First-principles data

Within optB88-vdW, Al₂Pd₃ (space group No. 139) (remark: doubtful: it includes the strain energy of another functional's geometry) is found to have a formation energy of -0.8 eV per atom.
InKO₂ (space group No. 166) was studied in RPA@r2SCAN, where its formation energy equals -1.9 eV per atom.
Within PET-OMat-S (machine-learned potential), BaPtZn (space group No. 194) is found to have a formation energy of -0.6 eV per atom.
Within HSE, Au₂Cu₂Sn (space group No. 107) is found to have a formation energy of 0.0 eV per atom.